Calculated properties

Formula  Space group  System  Theory  Result
Ca$_2$O$_4$Rh  #64  -  r²SCAN  variation of reflectance R with polarisation at 633 nm 6 points; ⟨ε$_2$^inter⟩ (λ = 800–2500 nm) 0.5; average 700–1350 nm optical absorption per particle volume for a small spherical nanoparticle in water 7.3 μm² per μm³; average 400–700 nm optical absorption per particle volume for a small spherical nanoparticle in water 15.3 μm² per μm³
Hf$_{18}$Li$_5$MgN$_{24}$  #8  -  r²SCAN  variation of reflectance R with polarisation at 633 nm 25 points; ⟨ε$_2$^inter⟩ (λ = 800–2500 nm) 8.2; average 700–1350 nm optical absorption per particle volume for a small spherical nanoparticle in water 23.1 μm² per μm³; average 400–700 nm optical absorption per particle volume for a small spherical nanoparticle in water 12.8 μm² per μm³
Y2Hg9Ge4F24  P-1  wavelength: 633, thickness: 10  r2SCAN+D4  variation of reflectance R with polarisation at 633 nm 70 points
AgGeMg$_2$PdSb  #24  -  r2SCAN+rVV10  variation of reflectance R with polarisation at 633 nm 4 points; a* − b* 60
ClSTi  #59  wavelength: 633, thickness: 10  r²SCAN  variation of reflectance R with polarisation at 633 nm 16 points
Ge$_4$LaO$_{12}$Sr$_3$  #229  -  r²SCAN  variation of reflectance R with polarisation at 633 nm 0 points; ⟨ε$_2$^inter⟩ (λ = 800–2500 nm) 0.0; average 700–1350 nm optical absorption per particle volume for a small spherical nanoparticle in water 35.8 μm² per μm³; average 400–700 nm optical absorption per particle volume for a small spherical nanoparticle in water 1.3 μm² per μm³
Ga$_5$MgO$_8$  #212  -  r²SCAN  variation of reflectance R with polarisation at 633 nm 0 points; ⟨ε$_2$^inter⟩ (λ = 800–2500 nm) 0.4; average 700–1350 nm optical absorption per particle volume for a small spherical nanoparticle in water 37.3 μm² per μm³; average 400–700 nm optical absorption per particle volume for a small spherical nanoparticle in water 3.8 μm² per μm³
perovskite CaNbO$_3$  -  -  r²SCAN  variation of reflectance R with polarisation at 633 nm 35 points; a* − b* 32
GeLiMg$_4$Pd$_4$Sb$_3$  #160  -  r2SCAN+rVV10  variation of reflectance R with polarisation at 633 nm 5 points; a* − b* 70
Nb$_3$O$_8$Ti  #115  -  r²SCAN  variation of reflectance R with polarisation at 633 nm 49 points; ⟨ε$_2$^inter⟩ (λ = 800–2500 nm) 10.8; average 700–1350 nm optical absorption per particle volume for a small spherical nanoparticle in water 19.9 μm² per μm³; average 400–700 nm optical absorption per particle volume for a small spherical nanoparticle in water 12.5 μm² per μm³
Ge$_2$N$_{10}$Sc$_2$Ti$_5$  #164  -  r2SCAN+rVV10  variation of reflectance R with polarisation at 633 nm 5 points; ⟨ε$_2$^inter⟩ (λ = 800–2500 nm) 15.8; average 700–1350 nm optical absorption per particle volume for a small spherical nanoparticle in water 27.1 μm² per μm³; average 400–700 nm optical absorption per particle volume for a small spherical nanoparticle in water 12.3 μm² per μm³
Ba3AlO4  I4/mcm  -  r²SCAN  variation of reflectance R with polarisation at 633 nm 2 points; ⟨ε$_2$^inter⟩ (λ = 800–2500 nm) 0.2; average 700–1350 nm optical absorption per particle volume for a small spherical nanoparticle in water 2.0 μm² per μm³; average 400–700 nm optical absorption per particle volume for a small spherical nanoparticle in water 7.7 μm² per μm³
K$_8$Mo$_7$NbO$_{24}$  #221  -  r²SCAN  variation of reflectance R with polarisation at 633 nm 0 points; ⟨ε$_2$^inter⟩ (λ = 800–2500 nm) 0.8; average 700–1350 nm optical absorption per particle volume for a small spherical nanoparticle in water 45.3 μm² per μm³; average 400–700 nm optical absorption per particle volume for a small spherical nanoparticle in water 5.2 μm² per μm³
CaO$_2$Sc  #227  -  r²SCAN  variation of reflectance R with polarisation at 633 nm 0 points; ⟨ε$_2$^inter⟩ (λ = 800–2500 nm) 7.5; average 700–1350 nm optical absorption per particle volume for a small spherical nanoparticle in water 6.7 μm² per μm³; average 400–700 nm optical absorption per particle volume for a small spherical nanoparticle in water 64.3 μm² per μm³
ScTiN2  P4/nmm  -  r2SCAN+rVV10  variation of reflectance R with polarisation at 633 nm 23 points
N$_2$ScZr  #194  -  r2SCAN+rVV10  variation of reflectance R with polarisation at 633 nm 7 points